Computed values

SnSb2Te4 in R-3m by DFT-LDA -> lowest zone-center optical phonon frequency (negative if imaginary) 39.69 cm^-1
MgLu3O in Pm-3m by rev-vdW-DF2 -> lowest zone-center optical phonon frequency (negative if imaginary) 94.68 cm^-1
Cu2Si in R-3m by MACE-MPA-0 (machine-learned potential) -> lowest zone-center optical phonon frequency (negative if imaginary) 40.89 cm^-1
La3CoSn in Pm-3m by r²SCAN -> lowest zone-center optical phonon frequency (negative if imaginary) 60.22 cm^-1
orthorhombic MoB by GGA-PBEsol -> lowest zone-center optical phonon frequency (negative if imaginary) 205.2 cm^-1
FrNa2I2Br in Cm by GGA-PBEsol -> lowest zone-center optical phonon frequency (negative if imaginary) 23.28 cm^-1, average ε∞ 3.282, polarization-averaged long-wavelength refractive index 1.812
In4N3Sb in R3m by r²SCAN -> lowest zone-center optical phonon frequency (negative if imaginary) 25.69 cm^-1
Cd3ZnSe3Te in Pm, -0.8% biaxial strain in the (010) plane by GGA-PBEsol -> lowest zone-center optical phonon frequency (negative if imaginary) 32.84 cm^-1
HfPt2Se5Te in Cm by rVV10 -> lowest zone-center optical phonon frequency (negative if imaginary) 41.66 cm^-1
LuScB2O6 in R-3, -1% uniaxial strain along [0001] by GGA-PBEsol -> lowest zone-center optical phonon frequency (negative if imaginary) 125.2 cm^-1
Zr6PtSb2 in P-62m, +3.6% biaxial strain in the (11-20) plane, other dimensions held by GGA-PBEsol -> lowest zone-center optical phonon frequency (negative if imaginary) 87.29 cm^-1
AlSeH in P1 by HSE06+D3(BJ) -> lowest zone-center optical phonon frequency (negative if imaginary) 62.62 cm^-1